First-principles data

iron monoaluminide, thin (110)-oriented layer, ca. 8 Å thick
functional: PBEsol
total magnetic moment per atom: 0.7 μ_B/atom

Hf₂S₂Se₄Ta (space group Cm, monoclinic)
functional: r²SCAN+rVV10
average DOS within approximately ±0.2 eV of the Fermi level: 0.293 states/eV per atom